formula & symmetry & functional & magnetization M [Bohr magnetons per atom] \\
\hline
tetragonal niobium pentoxide & P4$_{1}$2$_{1}$2 & DFT (r2SCAN) & 0.00 \\
Ti4C2Bi2O & P-3m1 & DFT (r2SCAN) & 0.00 \\
ThSiC2 & P21/c & DFT (r2SCAN) & 0.00 \\
tetragonal Sn$_{3}$Ac & I4/mmm & DFT (r2SCAN) & 0.00 \\
hexagonal IrRe$_{3}$ & P6$_{3}$/mmc & DFT (r2SCAN) & 0.00 \\
tetragonal Ti$_{3}$HfSr$_{4}$O$_{12}$ & P4/mnc & hybrid DFT (HSE06) & 0.00 \\
orthorhombic MoW$_{2}$Ta & Immm & DFT (r2SCAN) & 0.00 \\
In32Sn7TeS32 & R3 & HSEsol & 0.00 \\